Calculated properties

According to r2SCAN, Ni₃ScF₁₅ (P6₃) has a crystal density of 3.40 g/cc, a formation energy ΔEcp relative to the most competing phases of 49 meV atom⁻¹ and a cohesive energy per atom of 3.70 eV/atom.

At the r2SCAN+DMFT at 600 K level, SrCa₃Ti₃VN₈ (P2₁/m) (double counting: following, bands: r2scan, kelvin: 600) shows a relative DMFT spectral weight of the magnetic ions at the poorer gap edge (taken as 0 for no gap or a gap set by a wide band) of 0.00 %.

According to r2SCAN, W3Mo3Co4Be2C2 (F-43m) has a crystal density of 11.37 g/cc, a cohesive energy per atom of 5.98 eV/atom and a density of states at the Fermi energy of 0.67 per eV per atom.

According to r2SCAN, AlIr(OH)₆ (P2₁) has a shear modulus G of 69 GPa and a Young's modulus E of 169 GPa.

At the r2SCAN level, the (213̄1) face of LaCoNiIr₃ (P6̄m2) shows an E_surf of 2.1 J m⁻².

At the r2SCAN+DMFT at 600 K, paramagnetic level, BaMoO₃ (P6₃/mmc) (double counting: following, bands: r2scan, kelvin: 600) shows a DMFT spectral gap in the paramagnetic state of 0.0 eV, a largest dynamically screened local magnetic moment along a single axis in the paramagnetic phase (DMFT) of 0.92 μB and a largest DMFT instantaneous local moment m_inst along the spin quantisation axis of 1.83 μB.

According to r2SCAN, Y2WN4 (Pnma) has a formation enthalpy of -1.4 eV/atom.

According to r2SCAN, BeAlBO₄ (Pnma) has a crystal density of 3.58 g/cc, a formation energy ΔEcp relative to the most competing phases of 110 meV atom⁻¹ and a cohesive energy per atom of 6.42 eV/atom.

At the r2SCAN level, MnAl₃N₄ (P4̄m2) shows a net spin moment of 0.0 μB per atom.

At the PBEsol+DMFT at 600 K with a fixed double counting level, Zr₄MnRuO (F4̄3m) (double counting: fixed, bands: pbesol, kelvin: 600) shows a relative DMFT spectral weight of the magnetic ions at the poorer gap edge (taken as 0 for no gap or a gap set by a wide band) of 0.00 %.

According to HSE06, LiLaRe₂O₆ (R3) has a formation enthalpy of -2.0 eV/atom.

According to r2SCAN, Cu₂Zr₂O₅ (P1̄) has a formation enthalpy of -2.6 eV/atom.

According to r2SCAN+U, CuMnSbO₄ (Imma) has a maximum local magnetic moment of 4.21 μB, a magnetisation μ0M of 0.00 T, a modulus of the electron spin polarization P(EF) of 0.00 % and a ferromagnetic stabilization energy relative to the lowest competing magnetic order of -10 meV per magnetic atom.

According to r2SCAN+U, Fe₃O₄ (Pm) has a calculated band gap of 0.4 eV.

At the r2SCAN level, CrNb₁₂O₁₂ (Im3̄m) shows a formation enthalpy of -2.0 eV/atom.

According to r2SCAN, BaYbInF₇ (P2/c) (remark: with spin-orbit coupling) has a formation energy ΔEcp relative to the most competing phases of 98 meV atom⁻¹.